AgMg (110)/LaScO₃ (001); r²SCAN+rVV10 (remark: this method failed a lab check: a work of adhesion's change between two substrates); work of separation 1.37 J/m²; work of adhesion (at most twice the metal's surface energy) 1.37 J/m²; contact angle 75 degrees
In0.4375Al0.375Ga0.1875As0.9375P0.0625/In0.4375Ga0.5625As on InP(001); HSE06 + SOC; electron barrier from the first layer into the second -0.406 eV; hole barrier from the first layer into the second -0.215 eV; computed first layer's gap 1.248 eV; computed second layer's gap 0.627 eV
CuAl₂ (110) [I4/mcm] contact on Nb₂O₅ (100) [C2/c]; r²SCAN+rVV10 with HSE06 band edges (remark: this method failed a lab check: a barrier's change between two metals on one substrate); electron barrier 0.32 eV; hole barrier 3.79 eV
SiGe (53.125% Ge)/SiGe (75% Ge) interface (substrate: Si₀.₅Ge₀.₅(110)); HSE06 + SOC; electron barrier from the first layer into the second 0.083 eV; hole barrier from the first layer into the second -0.239 eV; computed first layer's gap 0.970 eV; computed second layer's gap 0.815 eV
PtSi3 on amorphous HfSiO4; r²SCAN (remark: a learned potential made the glass); work function of the parted electrode 4.660 eV; unrelaxed work of separation 1.199 J/m²
Si₀.₃₇₅Ge₀.₅₃₁₂₅Sn₀.₀₉₃₇₅/Ge interface (substrate: Ge(001)); HSE06 + SOC; electron barrier from the first layer into the second 0.072 eV; hole barrier from the first layer into the second -0.139 eV; computed first layer's gap 0.783 eV; computed second layer's gap 0.716 eV
α-FeSi2 on Cd2SeTe(001); r²SCAN; interface energy 1.85 J/m²
Al0.5625Ga0.4375As0.0625Sb0.9375/In0.4375Ga0.5625As0.375Sb0.625 on GaSb(001); HSE06 + SOC; electron barrier from the first layer into the second -0.852 eV; hole barrier from the first layer into the second -0.132 eV; computed first layer's gap 1.264 eV; computed second layer's gap 0.280 eV
Hf (101̄0) [P6₃/mmc]/Se (101̄0) [P3₁21]; r²SCAN+rVV10 (remark: this method failed a lab check: work of separation); work of separation 4.83 J/m²
interfacial C_Si in the abrupt model of SiO₂ on Si(001), at a coverage of 1.69 × 10¹⁴ atoms cm⁻²; r²SCAN (remark: energies inside the oxide are probably several eV too high; an idealized interface; this method failed its lab check); energy relative to the main interface site (as an interstitial, in the interior of SiO2) 3.70 eV; energy relative to the main interface site (in place of O, in the interior of SiO2) 3.56 eV
Cr/Ge (111) Schottky junction; r²SCAN with HSE06 band edges; electron barrier 0.56 eV; hole barrier 0.10 eV
TiS₂ (0001) [P3̄m1]/MgAl₂Se₄ (0001) [R3̄m]; r²SCAN+rVV10; work of separation 0.25 J/m²; shortest distance across 3.49 Å; interface dipole 0.88 eV
Au (111)/Ta₂O₅ (110); r²SCAN+rVV10 (remark: this method failed a lab check: a work of adhesion's change between two substrates); work of separation 0.76 J/m²; work of adhesion (at most twice the metal's surface energy) 0.76 J/m²; contact angle 112 degrees
In0.4375Al0.5625As/In0.9375Ga0.0625P on InP(001); HSE06 + SOC; electron barrier from the first layer into the second -0.310 eV; hole barrier from the first layer into the second 0.147 eV; computed first layer's gap 1.528 eV; computed second layer's gap 1.365 eV
Cu/InP (001) Schottky junction; r²SCAN; interface energy 0.92 J/m²
Cmcm BaZnOS(010) on P-3m1 BaMg2As2(0001); r²SCAN+rVV10; work of separation 0.59 J/m²; shortest distance across 2.46 Å; interface dipole -0.08 eV
Mo (100) [Im3̄m] contact on SrCeN₂ (101̄4) [R3̄m]; r²SCAN+rVV10 with HSE06 band edges (remark: this method failed a lab check: a barrier's change between two metals on one substrate); electron barrier 0.23 eV; hole barrier 1.74 eV
Re₂P/InAlP₂ (001) Schottky junction; r²SCAN with HSE06 band edges (remark: this method failed its lab check); electron barrier 1.08 eV; hole barrier 1.15 eV
Ga (010)/baddeleyite-structured HfO₂ (001); r²SCAN+rVV10 (remark: this method failed a lab check: a work of adhesion's change between two substrates); work of separation 0.97 J/m²; work of adhesion (at most twice the metal's surface energy) 0.97 J/m²; contact angle 106 degrees
VPt₃/GaN (0001̄) Schottky junction; r²SCAN with HSE06 band edges (remark: this method failed its lab check); electron barrier 1.88 eV; hole barrier 1.27 eV
Ga₂AsP (100) [P4̄m2] [zincblende (110)] on top of AlInP₂ (100) [P4̄m2] [zincblende (110)]; r²SCAN+rVV10 (remark: not checked against measurements); valence offset (film less substrate) 0.42 eV; conduction offset (film less substrate) 0.00 eV
Al on InAlP2(110); r²SCAN with HSE06 band edges (remark: this method failed a lab check: a barrier's change between two contacts on one III–V crystal; this method failed a lab check: a barrier's change between two nitrides or other such compounds on Si or Ge); electron barrier 1.03 eV; hole barrier 1.21 eV
BaTe₂ (101) [I4/mcm]/MgB₇ (001) [Imma]; r²SCAN+rVV10; work of separation 1.86 J/m²; shortest distance across 2.25 Å; interface dipole -0.17 eV
KTa₀.₅Nb₀.₅O₃/LaGa₀.₇₅Y₀.₂₅O₃ interface (substrate: SrTiO₃(001)); a dielectric-dependent hybrid + SOC (remark: this method failed a lab check: barrier for electrons); electron barrier from the first layer into the second 3.108 eV
DyH₂ (111) [Fm3̄m]/Sb₂Te (0001) [P3̄m1]; r²SCAN+rVV10; work of separation 0.96 J/m²; shortest distance across 3.06 Å; contact potential -1.51 eV
Ni₂Ge/AlGaAs₂ (110) Schottky junction; r²SCAN; interface energy 1.00 J/m²
BaAgSb (101̄2) [P6₃/mmc] on top of Nb₂O₅ (001) [C2/c]; r²SCAN+rVV10 with HSE06 band edges; valence offset (film less substrate) 4.11 eV; conduction offset (film less substrate) 0.36 eV
crystalline Cd on amorphous ZrO2; r²SCAN (remark: a learned potential made the glass; this method failed its lab check); effective work function 3.867 eV
Ta₂O₅ (100) [C2/c] on top of Bi₂MgO₆ (101) [P4₂/mnm]; r²SCAN+rVV10 with HSE06 band edges; valence offset (film less substrate) 0.20 eV; conduction offset (film less substrate) 3.82 eV
ZnAl₂S₄ (111) [Fd3̄m]/MgI₂ (0001) [P3̄m1]; r²SCAN+rVV10; work of separation 0.39 J/m²; shortest distance across 2.66 Å; interface dipole 1.13 eV
TiC(111)/4H-SiC(0001̄) interface with O substituted for C, at a coverage of 3.05 × 10¹⁴ atoms cm⁻²; r²SCAN (remark: a lone dopant may differ; an idealized interface; this method failed its lab check on Si and Ge); energy relative to the main interface site (in place of C, in the interior of 4H-SiC) 3.02 eV; energy relative to the main interface site (in place of C, in the fifth atomic layer of 4H-SiC) 3.03 eV; energy relative to the main interface site (in place of C, in the third atomic layer of 4H-SiC) 3.21 eV; energy relative to the main interface site (in place of C, in the first atomic layer of 4H-SiC) 2.49 eV; energy relative to the main interface site (in place of C, in the second atomic layer of TiC) 0.00 eV; energy relative to the main interface site (in place of C, in the interior of TiC) -1.10 eV
Pnma YAlO3(001) on F-43m GaP(110); r²SCAN+rVV10 with HSE06 band edges; valence offset (film less substrate) -3.52 eV; conduction offset (film less substrate) 1.62 eV